{"compound": "Al3Pd2IrY3", "space_group": "P-62m", "method": "PBEsol", "lowest ω_opt(Γ) (< 0 if imaginary) [cm-1]": 89.23}
{"compound": "AlRu4Nb3", "space_group": "P4/mmm", "system": "neutral Al-on-Nb antisite (14-fold site), 32-atom cell, from the pure elements", "method": "r2SCAN", "defect formation energy [eV]": -1.7}
{"compound": "Cu6Ag", "space_group": "Immm", "system": "(110) surface, 8.4 Å film", "method": "r2SCAN+SOC", "work function [eV]": 4.7}
{"compound": "TiErGe", "system": "(001)-cut slab, about 8 Å thick, with La for the outermost Er", "method": "r2SCAN", "magnetization M [μ_B/atom]": 0.2}
{"compound": "Cd5PbS3Te3", "space_group": "Cm", "system": "neutral Pb-on-Cd antisite (site 4 of 5), 36-atom cell, from the pure elements", "method": "r2SCAN", "defect formation energy [eV]": 0.6}
{"compound": "Zr5Ru", "space_group": "P4/mmm", "system": "neutral Ru vacancy, 24-atom cell", "method": "HSE06", "remark": "doubtful: the average over energy may be far from the value at the Fermi level itself, and can even change the other way", "density of states N(E) averaged over approximately E_F ± 0.4 eV [states/eV per atom]": 0.910}
{"compound": "PtSn4S10", "space_group": "P-3m1", "system": "neutral missing S atom (site 4 of 5), 45-atom cell, from the pure elements", "method": "MACE-MPA-0+D3(BJ) (machine-learned potential)", "defect formation energy [eV]": 1.9}
{"compound": "Sr2Ca4La", "space_group": "P3m1", "system": "(11-20) surface, 9.7 Å film", "method": "PBEsol", "work function [eV]": 2.7}
{"compound": "ordered Cs2Zn0.5Cd0.5SbH", "space_group": "Pm", "method": "AM05", "remark": "doubtful", "hole effective mass (harmonic mean over directions) [m0]": 0.416}
{"compound": "Bi2MgTe4", "system": "Sn substituting for Bi in a sheet, 1 in 8", "method": "PBEsol", "remark": "doubtful: the moment doesn't fit the electron count, so bands are partly filled on this k-mesh", "calculated widest DOS gap near the Fermi level E_F [eV]": 0.671, "calculated occupied-unoccupied gap [eV]": 0.000}
{"compound": "ordered As2S1.5Te1.5", "system": "Se substituting for Te (6-fold site) in a sheet, 1 in 6", "method": "PBEsol+D3(BJ)", "remark": "doubtful", "electron affinity [eV]": 5.0}
{"compound": "Al2ScLa", "space_group": "Fm-3m", "system": "Mn substituting for Sc, 1 in 8", "method": "r2SCAN+rVV10", "ΔE_sub [eV]": 1.0}
{"compound": "PdRuO4", "system": "(010)-cut slab, about 10 Å thick ({110} on the underlying tetragonal axes), with S for the outermost O", "method": "PBEsol", "density of states N(E) averaged over approximately E_F ± 0.2 eV [states/eV per atom]": 0.842}
{"compound": "Mg3Pd12Ag", "space_group": "P4/mmm", "system": "neutral H interstitial, 32-atom cell", "method": "r2SCAN", "largest host-atom relaxation distance [Å]": 0.034}
{"compound": "Ga3Ni4Y2Si", "space_group": "P-4m2", "system": "neutral missing Ni atom (site 2 of 3), 30-atom cell, from the pure elements", "method": "PBEsol", "defect formation energy [eV]": 1.0}
{"compound": "In4AuNi", "space_group": "P4/mmm", "method": "AM05", "remark": "doubtful: it includes the strain energy of another functional's geometry", "formation energy [eV per atom]": -0.1}
{"compound": "V4NiGa", "space_group": "Cmmm", "system": "(100) surface, 7.8 Å film", "method": "PET-OMAD-S (machine-learned potential)", "surface energy γ [J/m²]": 2.2}
{"compound": "LaSc3Zn4", "space_group": "P4/mmm", "system": "neutral Sc vacancy (site 2 of 3), 32-atom cell, from the pure elements", "method": "PBEsol", "defect formation energy [eV]": 1.7}
{"compound": "CoC4N2H4Cl2", "system": "sheet", "method": "HSEsol", "ionization potential (IP) [eV]": 6.5}
{"compound": "Co6Zr2B", "space_group": "Fm-3m", "method": "PBEsol+DMFT", "largest screened d-shell local moment in the paramagnetic phase [μ_B]": 0.272, "largest instantaneous d-electron local moment [μ_B]": 1.434}
{"compound": "ScAgCuIn", "space_group": "F-43m", "system": "(110) surface, 13.8 Å film", "method": "PBEsol", "density of states N(E) averaged over approximately E_F ± 0.2 eV [states/eV per atom]": 0.531}
{"compound": "geikielite (TiMgO3)", "space_group": "R-3", "method": "PBEsol+DMFT", "largest screened d-shell local moment in the paramagnetic phase [μ_B]": 0.040, "largest instantaneous d-electron local moment [μ_B]": 1.169}
{"compound": "In8N3As5", "space_group": "Pmm2", "system": "neutral missing In atom (site 2 of 5), 32-atom cell", "method": "r2SCAN+D3(BJ)", "remark": "doubtful: the moment doesn't fit the electron count, so bands are partly filled on this k-mesh", "net spin magnetic moment per cell [μ_B]": 2.222, "largest atomic spin magnetic moment [μ_B]": 0.763}
{"compound": "Al5N4As", "space_group": "Cm", "system": "neutral Al vacancy (next to 4 N), 30-atom cell", "method": "r2SCAN", "average outward displacement of the defect's nearest neighbors [Å]": 0.322, "largest host-atom relaxation distance [Å]": 0.481}